We ran rigid-ion Morse (force field) on delafossite ScCuO2 (R-3m) (+1% biaxial strain in the (11-20) plane) and found that its lowest optical phonon at the zone centre (negative if imaginary) is 21.63 cm⁻¹.
When CsRbLi4F6 (Cmmm) is calculated with PBEsol, the lowest optical phonon at the zone centre (negative if imaginary) is 53.45 cm⁻¹, the mean electronic relative permittivity is 2.315 and the long-wavelength refractive index (mean over directions) is 1.522.
We ran PET-OMat-S (machine-learned potential) on Mg<sub>2</sub>Sc<sub>2</sub>MoWO<sub>8</sub> (C2/m, #12) (uniaxially strained by -0.75% along [010]) (remark: not the ground state; doubtful: it relaxed to a cell whose proportions differ from the given one's by over 8%) and found that its lowest optical phonon at the zone centre (negative if imaginary) is 105.2 cm⁻¹.
When A15 trichromium silicide ((111)-plane biaxial strain: -1%) is calculated with HSE06, the lowest optical phonon at the zone centre (negative if imaginary) is 225.9 cm⁻¹.
When BaCaMgTe3 (Cmcm) (+1.5% biaxial strain in the (100) plane) is calculated with PBEsol, the lowest optical phonon at the zone centre (negative if imaginary) is 23.78 cm⁻¹, the mean electronic relative permittivity is 6.723 and the long-wavelength refractive index (mean over directions) is 2.593.
We ran r²SCAN on NaSbSe2 (R-3m) and found that its lowest optical phonon at the zone centre (negative if imaginary) is 48.07 cm⁻¹.
When CuSnSb<sub>2</sub> (Cmmm, #65) is calculated with PET-MAD-S 1.6 (machine-learned potential), the lowest optical phonon at the zone centre (negative if imaginary) is 58.87 cm⁻¹.
When Hf<sub>2</sub>ZrSSe<sub>5</sub> (Cm, #8) (+2% biaxial (001) strain at constant perpendicular cell length) is calculated with HSE06+D3, the lowest optical phonon at the zone centre (negative if imaginary) is 55.37 cm⁻¹.
When Ti<sub>3</sub>Ir (Fm-3m, #225) is calculated with MACE-MPA-0 (machine-learned potential), the lowest optical phonon at the zone centre (negative if imaginary) is 137.2 cm⁻¹.
We ran r²SCAN on LiLa<sub>2</sub>NbO<sub>6</sub> (R3, #146) (remark: doubtful) and found that its lowest optical phonon at the zone centre (negative if imaginary) is -51.47 cm⁻¹, its mean electronic relative permittivity is 4.708, its long-wavelength refractive index (mean over directions) is 2.170 and its birefringence (extraordinary less ordinary index) is -0.088.
When LuScAs<sub>2</sub>O<sub>8</sub> (I-4m2, #119) (+4.5% shear deformation between [001] and [100]) is calculated with r²SCAN, the lowest optical phonon at the zone centre (negative if imaginary) is 90.04 cm⁻¹, the mean electronic relative permittivity is 3.645 and the long-wavelength refractive index (mean over directions) is 1.909.
When ZnSiP2 (Pna21) is calculated with r²SCAN, the lowest optical phonon at the zone centre (negative if imaginary) is 88.22 cm⁻¹, the mean electronic relative permittivity is 9.420 and the long-wavelength refractive index (mean over directions) is 3.069. In experiments on ZnSiP2 (I-42d), the electronic permittivity is 9.26 (in the basal plane, 300 K, infrared reflectivity) and the refractive index is 3.31 (at 600 nm, in the basal plane, 300 K).
We ran MACE-MPA-0 (machine-learned potential) on LiSc<sub>2</sub>NbO<sub>6</sub> (R3, #146) (+4.5% biaxial (0001) strain at constant perpendicular cell length) and found that its lowest optical phonon at the zone centre (negative if imaginary) is 137.5 cm⁻¹.
When HfSnSe<sub>4</sub> (P2/m, #10) (using the HfTiSe<sub>4</sub> cell parameters) is calculated with rVV10, the lowest optical phonon at the zone centre (negative if imaginary) is 40.05 cm⁻¹.
We ran HSE06 on MgZn4SeTe4 (R3m) and found that its lowest optical phonon at the zone centre (negative if imaginary) is 28.11 cm⁻¹.
When Ga<sub>2</sub>SSe<sub>2</sub> (Cm, #8) is calculated with PBEsol, the lowest optical phonon at the zone centre (negative if imaginary) is 43.93 cm⁻¹.
When GdSnN (P4/nmm, #129) is calculated with HSEsol, the lowest optical phonon at the zone centre (negative if imaginary) is 22.69 cm⁻¹.
We ran PBEsol on CdSnZn2Te4 (I-4) and found that its lowest optical phonon at the zone centre (negative if imaginary) is 25.06 cm⁻¹, its mean electronic relative permittivity is 10.74 and its long-wavelength refractive index (mean over directions) is 3.277.
When LaNiO<sub>4</sub> (P-1, #2) (uniaxially strained by -1% along [001]) is calculated with PBEsol, the lowest optical phonon at the zone centre (negative if imaginary) is 98.90 cm⁻¹.
We ran PET-OMat-S (machine-learned potential) on InTlAl<sub>3</sub>Sb<sub>5</sub> (Imm2, #44) and found that its lowest optical phonon at the zone centre (negative if imaginary) is 29.95 cm⁻¹.
When Pt2Ni4AlGe5 (I4/mmm) is calculated with PET-OMat-S (machine-learned potential), the lowest optical phonon at the zone centre (negative if imaginary) is -30.71 cm⁻¹.
When MnP-type WP (Pnma) (-2% biaxial strain in the (010) plane) is calculated with PBEsol, the lowest optical phonon at the zone centre (negative if imaginary) is 133.8 cm⁻¹.
We ran PBEsol on Nb<sub>2</sub>W<sub>5</sub> (R-3m, #166) (+1% biaxial (0001) strain at constant perpendicular cell length) and found that its lowest optical phonon at the zone centre (negative if imaginary) is 137.5 cm⁻¹.
We ran PBEsol on W2VC2Si (Amm2) and found that its lowest optical phonon at the zone centre (negative if imaginary) is 102.5 cm⁻¹.